First-principles data

binary-encounter-Bethe (BEB) theory on Hartree-Fock orbitals with an ωB97M-V threshold gives gaseous TeH(NEtMe) (name: (ethylmethylamido)hydridotellurium) (remark: not checked against measurements) a maximum total EI cross section of 15.6 Å² and an incident electron energy at maximum ionization cross section of 68 eV.
binary-encounter-Bethe (BEB) theory on Hartree-Fock orbitals with an ωB97M-V threshold gives gaseous SnCl2(AsH3) (name: (arsine)dichlorotin) (remark: not checked against measurements) a maximum total EI cross section of 15.4 Å² and an incident electron energy at maximum ionization cross section of 62 eV.